Calculated properties

PBE0-D3(BJ) run on gas-phase reaction cyclo[C(CH3)CH2CH2CH2CH] → cyclo[C(CH3)CHCH2CHCH] + H2 finished: absolute value of the TS imaginary frequency = 1339 cm-1, shortest C-H distance in the transition state (breaking bond) = 1.573 Å, longest C-H distance in the transition state (breaking bond) = 1.581 Å, H–H distance at the transition state (forming bond) = 0.96 angstrom
harmonic transition-state theory on r2SCAN+rVV10//rev-vdW-DF2 run on CuI* → Cu* + I* on Al-terminated θ-CuAl₂(001) (remark: the same calculation in rev-vdW-DF2 missed its lab check on barriers; the saddle has no imaginary mode on a rigid slab; the surface itself rearranges) finished: log10 of the forward rate constant in s⁻¹ at 200 °C = 10.7, log10 of the forward rate constant in s⁻¹ at 300 °C = 11.0, log10 of the forward rate constant in s⁻¹ at 400 °C = 11.1, log10 of the reactive sticking coefficient at 300 °C = 0.0
HSE06 hybrid DFT run on O vacancy whose neighbors include 2 N in place of 2 O, near the interface of a-SiO₂ on a-InGaZnO₄, 1.3 Å from interface 1 on the amorphous InGaZnO₄ side (remark: one site in one model) finished: net spin moment of the cell at charge +1 = 1 Bohr magnetons, largest Hirshfeld atomic magnetic moment, on N, in charge state +1 = 0.75 Bohr magnetons
r2SCAN+rVV10//rev-vdW-DF2 run on the reaction cyclo[CH(SiCl3)CHCHCHCH]* → (Cp)* + SiCl3* on Si-terminated Mo3Si(110) (remark: not checked against measurements) finished: reaction energy with each species adsorbed separately = -1.10 eV
r2SCAN meta-GGA run on amorphous InGaO_x (In/Ga = 1/1), Ga atom (bonded to 4 O; 3.25 Å from the defect) at an O vacancy (charge +2; the missing O was bonded to 3 In; nearest metals In at 1.9 Å, In at 2.3 Å, In at 2.4 Å, In at 3.1 Å and Ga at 3.2 Å) (remark: such values missed their lab check; a learned potential made the glass) finished: nuclear quadrupole coupling constant C_Q of ⁷¹Ga = -14.7 MHz, asymmetry η_Q of the quadrupole coupling tensor = 0.32
r2SCAN on HSE06 geometries run on α-aluminum(III) oxide, complex formed by substitutional Si on the Al site and H at an interstitial site, charge -1, spin 1/2, about C3 symmetry, nucleus: Al with 6 O at 1.78 to 1.99 Å, 3.94 Å from the atom with the most spin, mean of 3 alike (remark: the isotropic part lacks core polarization) finished: isotropic component of the aluminum-27 hyperfine interaction = 5.74 MHz, ²⁷Al dipolar hyperfine coupling b (A_∥ = a_iso + 2b) = 0.49 MHz
r2SCAN-D4/SMD//B3LYP-D4 run on Si-C bond breaking by aqueous F⁻ etchant on SiC or SiCO (both represented by the Si(CH₂SiH₃)₂(OH)-CH₂SiH₃ cluster), 3 additional explicit water molecules, 1 M etchant, associative mechanism (remark: this method missed its lab check; the change with temperature is unreliable) finished: base-10 logarithm of the per-bond Eyring rate in s⁻¹ at 80 °C and an etchant concentration of 1 mol L⁻¹ = -9.3
HSE06 ΔSCF run on HfO2/nitrided SiO2 on Si(001), O atom (bonded to 1 Si at 1.63 Å and 2 Hf at 2.26 to 2.30 Å; 1.8 Å into the amorphous SiO2 from the SiO2/HfO2 interface nearest the channel's upper face) in a stack (remark: atoms' shifts narrowly missed their lab check; one small model of the interface) finished: O 1s core-level shift relative to the mean binding energy inside the amorphous SiO₂ on the channel's top face = -0.96 eV
DD-RSH-CAM run on yttrium aluminum nitride (YAl₃N₄) (space group Cm), substitutional B on the Al site, ordered alloy, Wyckoff position 2a, coordinated by 4 N at an average distance of 1.92 Å (remark: this charge state isn't settled) finished: shortest B–N bond length, q = 0 = 1.46 angstrom, off-center displacement of B (charge state 0) = 0.75 angstrom, shortest B–N bond length, q = -1 = 1.46 angstrom, off-center displacement of B (charge state -1) = 0.89 angstrom
r2SCAN meta-GGA run on extra In atom in porous organosilicate glass (SiCOH) with two methyl groups to three Si, charge 0 e, most stable site in each amorphous cell, cell-averaged (remark: this method missed its lab check; the glass is a bond-switching model) finished: nearest-neighbor distance of In = 2.91 angstrom
ωB97M-V/SMD//B3LYP-D4 run on the third intermediate in the aqueous cleavage of the Si-O bond of SiF3-OB(OH)2 (a cluster model of borosilicate glass) by HF2⁻, 3 further explicit waters, etchant at 1 mol/L, associative path; at this point: adduct finished: Wiberg bond order (WBO) of the silicon–oxygen bond to the leaving group = 0.33, central Si atomic charge (IAO) = 2.00 e, IAO atomic charge on the departing O atom = -0.71 e
r2SCAN meta-GGA run on Ge (Fd-3m) with Ga on 3.12% of the Ge sites (1.4×10²¹ cm⁻³), periodic array of neutral dopants, at the undoped r2SCAN lattice, no spin-orbit coupling, conduction band edge taken at L (remark: the same calculation in HSE06 missed its lab check) finished: shift of the absorption edge to higher energy = 0.883 eV, optical (conductivity) effective mass of holes = 0.314 m0, unscreened plasma frequency = 2.45 eV